First-principles data

RbTl2GaF6 in Fm-3m, No. 225; r2SCAN, of the electrons alone, at long wavelengths; refr. index: 1.640; linear birefringence: 0.000
CaTiO3 in R-3; HSE06, of the electrons alone, at long wavelengths; refr. index: 2.012; linear birefringence: 0.194 [experimental value: CaTiO3 (perovskite, Pnma): refractive index = 2.38 (at 589 nm, single value), size of the birefringence = 0.017 (at 589 nm)]